At the DFT-PBE level, rock-salt SrO (Fm-3m) shows a theoretical band gap of 3.34 eV. In experiments on it, the band gap is 5.77 eV.